DFT results

Formula	Case	Method	Minimum O–Rh separation [Å]	q_Bader(O solute) [e]	Additional expansion perpendicular to the boundary plane vs. the clean boundary [Å]
O at the Σ5 (210)[001] symmetric tilt grain boundary in fcc Rh	interstitial, 1.24 solute atoms per nm²	r2SCAN meta-GGA	1.99	-0.91	0.05